Calculated properties

1. ferroelectric LiNbO3 [R3c, #161], Ar_i defect: DFT-r2SCAN (remark: the guest may have taken a host atom's site) Ar–Li nearest-neighbour bond length for charge +4 2.25 angstrom, Ar–Li nearest-neighbour bond length for charge +3 2.15 angstrom, Ar–Li nearest-neighbour bond length for charge +2 2.20 angstrom, Ar–O nearest-neighbour bond length for charge 0 2.40 angstrom